DFT results

1. clean NiSi(010) slab (Miller indices referred to the Pnma cell with b shortest), surface Ni atom (bonded to 4 Si, and to C of the adsorbate; 0.3 Å above the adsorbate-free surface's top heavy atom; one of 2 alike) beside intact adsorbed W(CO)6, coverage = 0.89/nm2: r²SCAN ΔSCF on r²SCAN+rVV10 geometries (remark: its lab check passed, but had no case like this; the thin slab distorts; the surface is metastable, as it has a lower form; a bond of the surface opens) XPS chemical shift of Ni 2p3/2 from the substrate component -0.36 eV, initial-state contribution to the Ni 2p3/2 core-level shift relative to the substrate peak -0.37 eV, final-state relaxation term in BE(Ni 2p3/2) − BE(substrate Ni 2p3/2) 0.01 eV